First-principles data

| Formula | Symmetry | System | experiment | Functional | Remark | Result |
|---|---|---|---|---|---|---|
| bcc Cr (311) | - | film thickness 4.7 Å | Cr (α, bcc, Im-3m): work function 4.5 eV | PBEsol | doubtful | vacuum work function 4.0 eV |
| L12 AuCu3 | Pm-3m | Rh replacing Cu, dopant: Rh, 4.17% | - | r²SCAN | - | electronic density of states near the Fermi level (within about 0.4 eV) 0.299 states/eV per atom |
| Sc2Pt4AlSi3 | P-4m2 | neutral Si-on-Sc antisite, 40-atom cell, from the pure elements | - | HSE06 | doubtful: it includes the strain energy of another functional's geometry | defect formation enthalpy ΔHf 4.3 eV |
| TaCuZn2 | - | (110) film, about 8 Å thick, with Co for the outermost Cu | - | PBEsol | - | mean nearest-neighbour distance 2.536 angstrom; out-of-plane distance between the outermost atoms 5.974 angstrom; shortest interatomic distance between a substituted site and the remainder of the film 2.431 angstrom |
| Ca2Pt7ZnP3 | I-4m2 | Pd replacing Pt (site 1 of 4), on 1 of 14 sublattice sites | - | HSE06 | - | electronic density of states near the Fermi level (within about 0.4 eV) 0.236 states/eV per atom |
| MnS6F2 | C2/m | - | - | LDA | not the ground state | magnetization M 0.6 Bohr magnetons per atom |
| SrNb2O6 | P21/c | - | - | PBEsol | - | ΔHf -3.0 eV atom⁻¹ |
| Fe5NiIr5Ga | P1 | - | - | HSE06 | not the ground state | magnetization M 1.7 Bohr magnetons per atom |
| PbHfO3 | C2/m | (110) surface, 3.7 Å film | - | r²SCAN | - | electron affinity χ 1.8 eV |
| Cs5F4Cl (110) | C2/m | film thickness 8.1 Å | - | WC | doubtful: it includes the strain energy of another functional's geometry | surface energy γ 0.2 J/m^2 |
| PuOsB4 | Cmmm | - | - | PBEsol+SOC | not the ground state | electronic density of states near the Fermi level (within about 0.4 eV) 0.814 states/eV per atom; largest local spin magnetic moment μ_spin 3.892 μB; largest orbital moment magnitude on any atom 1.924 μB |
| WPd7Pt | Imm2 | - | - | mBEEF | doubtful: it includes the strain energy of another functional's geometry | ΔE_mix vs. I4/mmm WPt8 and I4/mmm WPd8 -6.864 meV atom⁻¹ |
| YCu2BiO2Se2 | P4mm | - | - | PBEsol | - | calculated largest spacing between adjacent energy levels near the Fermi level 0.534 eV; calculated gap between the highest occupied and lowest unoccupied levels 0.534 eV |
| Al6N2P3As | Cm | - | - | PBEsol | - | V/N 17 Å³ per atom |
| Ga3Se4 | P-43m | neutral Se-site vacancy, periodic cell with 28 atoms | - | r²SCAN | - | electronic density of states near the Fermi level (within about 0.4 eV) 0.029 states/eV per atom |
| Au4Al | I4/m | neutral H in an interstitial position, 25-atom simulation cell, Au-rich chemical potentials | - | r²SCAN | doubtful: it includes the strain energy of another functional's geometry | defect formation enthalpy ΔHf 1.0 eV |
| UPd5Al2 | Fmmm | neutral N in an interstitial position, 32-atom host supercell, chemical potentials taken from the elemental phases | - | SevenNet-0 (machine-learned potential) | - | defect formation enthalpy ΔHf -0.3 eV |
| Pt2NiSi4 (11-20) | R-3m | film thickness 9.4 Å | - | mBEEF | doubtful: it includes the strain energy of another functional's geometry | surface energy γ 1.4 J/m^2 |
| L12 FePd3 | Pm-3m | W substituting for Fe, 1 in 8 | - | r²SCAN | - | cell length a 3.868 angstrom; average distance from the impurity site to the 12 nearest atoms 2.725 angstrom; ΔV/V (per-atom volumes) 0.592 % |
| La2PtCu3 | Fmmm | Au replacing Pt, on 1 of 6 sublattice sites | - | SG4 | doubtful: it includes the strain energy of another functional's geometry | energy of substitution 0.5 eV |
| LaRhSn2 | P2_1/m | - | - | PBEsol | - | electronic density of states near the Fermi level (within about 0.4 eV) 0.436 states/eV per atom |
| SrV2P4O14 | P-1 | - | - | HSE06 | doubtful | calculated largest spacing between adjacent energy levels near the Fermi level 3.222 eV |
| Zr2Al | Cmcm | - | - | r²SCAN | - | V/N 21 Å³ per atom |
| Pb5SSe2Te2 | Imm2 | (100) surface, 8.8 Å film | - | LDA | doubtful: it includes the strain energy of another functional's geometry | surface energy γ 0.5 J/m^2 |